[MACE-MPA-0 (machine-learned potential)] tetragonal RuIr₂Co intermetallic (P4/mmm): second-order elastic constant C44 = 227.9 GPa, Poisson's ratio ν_H in the Hill approximation = 0.242, longitudinal acoustic velocity (polycrystalline average) = 5.954 km/s, isotropic aggregate V_S = 3.474 km/s, Debye temperature (elastic) = 480.5 K
[SevenNet-0 (machine-learned potential)] La5YAg4 (P4/mmm): second-order elastic constant C44 = 5.91 GPa, Poisson's ratio ν_H in the Hill approximation = 0.426, longitudinal acoustic velocity (polycrystalline average) = 2.808 km/s, isotropic aggregate V_S = 1.010 km/s, Debye temperature (elastic) = 110.3 K
[PET-OMat-S (machine-learned potential)] rhombohedral Pb₂Sn₂SeTe₃ (R3m): second-order elastic constant C44 = 10.45 GPa, Poisson's ratio ν_H in the Hill approximation = 0.328
[SevenNet-0 (machine-learned potential)] trigonal barium iron zinc oxide Ba₃Fe₂ZnO₉ (P3̄m1): second-order elastic constant C44 = 38.10 GPa, maximum zone-centre phonon frequency ω_max of the modelled cell = 435.6 cm^-1, Poisson's ratio ν_H in the Hill approximation = 0.333, longitudinal acoustic velocity (polycrystalline average) = 5.363 km/s, isotropic aggregate V_S = 2.683 km/s, Debye temperature (elastic) = 378.6 K
[PET-OMAD-S (machine-learned potential)] tetragonal Ba₅Mg₄Ga intermetallic (P4/mmm): second-order elastic constant C44 = 17.03 GPa, Poisson's ratio ν_H in the Hill approximation = 0.266, longitudinal acoustic velocity (polycrystalline average) = 2.894 km/s, isotropic aggregate V_S = 1.634 km/s, Debye temperature (elastic) = 161.6 K
[SevenNet-0 (machine-learned potential)] rhombohedral cadmium tin oxide CdSnO₃ (R3c): second-order elastic constant C44 = 64.10 GPa, Poisson's ratio ν_H in the Hill approximation = 0.314, longitudinal acoustic velocity (polycrystalline average) = 5.708 km/s, isotropic aggregate V_S = 2.973 km/s, Debye temperature (elastic) = 420.9 K [observed: CdSnO3 (perovskite structure, Pnma): longitudinal speed of sound 6.33 km/s (polycrystal), transverse speed of sound 3.38 km/s (polycrystal)]
[MACE-MPA-0 (machine-learned potential)] hexagonal Ba₃Sb₂P (P6̄2m): second-order elastic constant C44 = 19.25 GPa, Poisson's ratio ν_H in the Hill approximation = 0.280
[PET-OMat-S (machine-learned potential)] tetragonal cesium zinc tin selenide Cs₂ZnSnSe₄ (I4̄2m): second-order elastic constant C44 = 6.38 GPa, maximum zone-centre phonon frequency ω_max of the modelled cell = 233.0 cm^-1, Poisson's ratio ν_H in the Hill approximation = 0.264, longitudinal acoustic velocity (polycrystalline average) = 2.505 km/s, isotropic aggregate V_S = 1.419 km/s, Debye temperature (elastic) = 144.9 K
[PBEsol] tetragonal LiSbSe₂ (I4₁/amd): second-order elastic constant C44 = 21.40 GPa, Poisson's ratio ν_H in the Hill approximation = 0.243, longitudinal acoustic velocity (polycrystalline average) = 4.158 km/s, isotropic aggregate V_S = 2.422 km/s, Debye temperature (elastic) = 283.8 K
[PET-OMat-S (machine-learned potential)] trigonal hafnium carbide Hf₂C (P3̄m1): second-order elastic constant C44 = 14.59 GPa, Poisson's ratio ν_H in the Hill approximation = 0.347, longitudinal acoustic velocity (polycrystalline average) = 4.119 km/s, isotropic aggregate V_S = 1.994 km/s, Debye temperature (elastic) = 261.7 K
[SevenNet-l3i5 (machine-learned potential)] Ti6NO (P-31c): second-order elastic constant C44 = 65.26 GPa, Poisson's ratio ν_H in the Hill approximation = 0.306, longitudinal acoustic velocity (polycrystalline average) = 7.023 km/s, isotropic aggregate V_S = 3.713 km/s, Debye temperature (elastic) = 513.9 K
[PET-OMAD-S (machine-learned potential)] SrScSn (P4/nmm): second-order elastic constant C44 = 20.70 GPa, Poisson's ratio ν_H in the Hill approximation = 0.271, longitudinal acoustic velocity (polycrystalline average) = 3.891 km/s, isotropic aggregate V_S = 2.182 km/s, Debye temperature (elastic) = 232.7 K